compound	case	functional	remark	smallest eigenvalue of the static dielectric tensor	second-largest eigenvalue of the total (electronic + ionic) dielectric tensor	largest principal static dielectric constant
perovskite polymorph of PbHfO3	stress-free, space group R3c, pseudocubic axes a ≤ b ≤ c, single domain at 0 K and fixed strain	PBEsol	not checked against measurements; the cell is polar, so this may be a frozen ferroelectric's response	49.8	87.1	88.1
(111)-oriented rock-salt MgO/BeO superlattice	4 and 2 cation planes in turn, stress-free, space group Cm, pseudocubic axes a ≤ b ≤ c, single domain at 0 K and fixed strain	PBEsol	not checked against measurements; the rock-salt cell is partly reconstructed; functionals give different space groups; r2SCAN+rVV10 misses the rise in permittivity seen in real (Be,Mg)O films	8.55	12.0	12.1
rock-salt MgO with 2 Be for Mg in 16 formula units	one quasi-random cell, (111) film at +1% biaxial strain, space group P1, pseudocubic axes a ≤ b ≤ c, single domain at 0 K and fixed strain	r2SCAN+rVV10 with PBEsol's Born charges and ε∞	this method missed its lab check; r2SCAN+rVV10 misses the rise in permittivity seen in real (Be,Mg)O films	9.42	9.93	10.6
perovskite (SrHfO3)_8 containing 1 Sr-site La and 1 O-site N	lowest arrangement found, stress-free, space group Pm, pseudocubic axes a ≤ b ≤ c, single domain at 0 K and fixed strain	LDA	the same calculation in r2SCAN+rVV10 missed its lab check	28.2	30.3	31.5